Simulation summary

Crystal  Symmetry  System  Functional  Remark  Result
TiSi2(001) (Strukturbericht C54, clean surface)  -  O atom (bonded to Si and Ti of the surface) of reacted N2O (split into N2 (on Ti) and O (on Si and Ti)), coverage 0.64 per nm²  PBEsol ΔSCF on r²SCAN+rVV10 geometries  not checked against measurements; the thin slab distorts; the surface is metastable, as it has a lower form; other products may be lower  ΔEB(O 1s) relative to N-bonded O in N2O gas with the surface's pre-adsorption work function added -7.93 eV
H2 on H/Mo(110) at an H precoverage of 10.7 atoms/nm²  -  1.12 nm² cell  rev-vdW-DF2  it may split as it lands  net QTAIM charge on the adsorbate -0.12 e; adsorption-induced work function change -0.13 eV; top harmonic vibrational frequency of the adsorbed species 2801 cm-1
wurtzite GaN  P63mc  P on Ga's site, charge +2, C3v symmetry, local vibrational mode: the 2nd highest of 5, mainly a stretch of N-P, degenerate  RPBE at r²SCAN's lattice  -  ω_harm 791 cm-1
CH3C(C)C(CC)CHCHCC* dissociation into CCCHCHCCC* and CH3CC* on Ru(0001)  -  -  rev-vdW-DF2  -  d(C–C) at the saddle point for the bond being cleaved 2.23 angstrom; ν_imag of the transition state (magnitude, slab frozen) 445 cm-1; net atomic Bader charges summed over the adsorbate in the transition state -1.92 e; E_ZPE(TS) − E_ZPE(IS) -0.07 eV
one added water molecule (whole or as two hydroxyls) in amorphous In-Zn oxide (In:Zn = 1:1)  -  at a site beside a void where it rests at charge 0 as two hydroxyls, with O bonded to Zn at 1.98 Å, Zn at 2.08 Å, In at 2.32 Å, and O bonded to Zn at 2.03 Å, Zn at 2.03 Å, In at 2.24 Å, Fermi level at the conduction band minimum, against water vapour  HISS  a learned potential made the glass; not checked against measurements, and a related check on crystals missed; without dispersion; one site in one model; includes a lasting rearrangement of the glass  formation energy of the defect in the 0 charge state -1.75 eV
clean AlN(10-10) surface  -  C atom (bonded to H and 2 C; one of 5 alike) of intact adsorbed MgCp2, coverage 1.08 per nm²  r²SCAN on r²SCAN+rVV10 geometries  partly dissociated, with a bond stretched by over 18%  atoms-in-molecules (AIM) charge on C in the ground state -0.17 e; QTAIM charge of C in the presence of the core hole, including the hole's charge -1.25 e; gain in QTAIM electron population of the adsorbate due to the core hole (exaggerates the charge transfer) 0.19; range (max − min) of C 1s shifts over like atoms in the initial-state approximation 0.46 eV
gaseous HfPhCl3  -  name: trichloro(phenyl)hafnium  ωB97M-V//ωB97X-D3(BJ)  -  Hf 5d weight in the excess-electron MO of the relaxed anion 63 %; Hf 6s weight in the excess-electron MO of the relaxed anion 14 %; C 2p weight in the excess-electron MO of the relaxed anion 7 %; Cl 3p weight in the excess-electron MO of the relaxed anion 7 %; excess-electron orbital weight outside the occupied free-atom shells (relaxed anion) 9 %; excess-electron orbital RMS radius (optimised anion) 1.9 angstrom
amorphous form of InGaZnO4  -  Ga atom (bonded to 4 O; 2.27 Å from the defect) at interstitial H (charge -1; as a hydroxyl; nearest metals Ga at 2.3 Å, Ga at 2.4 Å, Ga at 2.7 Å, Zn at 2.7 Å and Zn at 2.7 Å)  LAK on r²SCAN geometries  such values missed their lab check; a learned potential made the glass; the structure isn't a minimum in HSE06; it may ionize in a larger cell; metals trap two of the electrons, and in HSE06 such forms are almost never as stable as charge +1; includes a lasting rearrangement of the glass  ⁷¹Ga QCC (C_Q) -10.9 MHz